DFT results

HSE06 ΔSCF on r2SCAN geometries predicts that the oxygen–vacancy complex (O_F–Vac_F) in calcium fluoride CaF2 (space group Fm-3m, #225) (charge 0, atom: Ca with 1 O at 2.21 Å and 6 F at 2.31 to 2.42 Å, 2.2 Å from the defect) (remark: such values missed their lab check, which had only other elements) has a ΔEB(Ca 2p) relative to the perfect crystal of -1.07 eV.